Computed values

crystal & symmetry & case & theory & remark & result \\
\hline
CuAsSe$_2$ & - & (100)-oriented film, thickness: approx. 8 Å, indexing: ordered cell, substitution: P for outermost As & hybrid DFT (HSE06) & - & calculated electronic band gap 0.93 eV \\
AuCuCs$_2$Br$_6$ & I4/mmm, no. 139 & - & DFT (r2SCAN) & - & cell volume per atom 33.0 A^3/atom \\
SrHN & Cmcm & - & hybrid DFT (HSE06) & - & calculated direct gap E$_g$,dir 2.361 eV \\
wolframite-type nickel molybdate & - & - & PBEsol+DMFT & - & highest long-lived on-site d-electron moment in the paramagnetic (PM) phase 1.812 Bohr magnetons; highest instantaneous on-site magnetic moment of the d electrons 1.871 Bohr magnetons \\
BaCuAuP4 & Fdd2 & - & r2SCAN-L & doubtful: it includes the strain energy of another functional's geometry & energy of mixing ΔE$_{mix}$ (reference states: BaAu$_2$P$_4$ and BaCu$_2$P$_4$, both in space group Fddd) -0.522 meV per atom \\
AuLa$_3$S$_6$ & P-1, no. 2 & - & PBEsol+D3 & doubtful: it includes the strain energy of another functional's geometry & formation energy from the elements -1.68 eV/atom \\
Ga2SeS & Cm & - & DFT (LDA) & - & cell volume per atom 22.1 A^3/atom \\
CuMgCa & P2$_1$/c, no. 14 & $\mathrm{Sn_{Mg}}$, sublattice concentration 1/8 & SevenNet-0 (machine-learned potential) & - & ΔE$_{sub}$ -1.01 eV \\
FeYF$_6$ & C2/m, no. 12 & 2D sheet, layer count 2 & HISS & - & calculated electronic band gap 6.29 eV \\
IrRuTaMg & F-43m, no. 216 & - & hybrid DFT (HSE06) & - & calculated direct gap E$_g$,dir 0.469 eV \\
AgPtY$_2$ & P4/mmm, no. 123 & $\mathrm{Al_{Pt}}$, sublattice concentration 1/8 & SG4 & doubtful: it includes the strain energy of another functional's geometry & ΔE$_{sub}$ 1.39 eV \\
ZrFeNiSi2 & I-4m2 & (100) surface, 7.4 Å film & DFT (LDA) & - & WF 4.67 eV \\
Bi$_2$InSe$_4$ & R-3m, no. 166 & 2D sheet, layer count 2 & r2SCAN+D3(BJ) & - & WF 4.86 eV \\
BiFeO$_4$ & Cmmm, no. 65 & neutral $\mathrm{Va_{O}}$ (4-fold site), supercell of 24 atoms & hybrid DFT (HSE06) & doubtful: a label or description may not fit the structure that was computed & net spin magnetisation per cell 20 Bohr magnetons \\
CdHg3S2Te2 & Amm2 & neutral S-on-Hg antisite (site 2 of 2), 32-atom cell, from the pure elements & DFT (LDA) & doubtful: it includes the strain energy of another functional's geometry & formation energy E$_f$ 1.65 eV \\
W$_2$Nb$_4$C$_5$ & C2, no. 5 & $\mathrm{P_{C}}$ (site 4 of 5), sublattice concentration 1/15 & DFT (r2SCAN) & - & ΔE$_{sub}$ 1.69 eV \\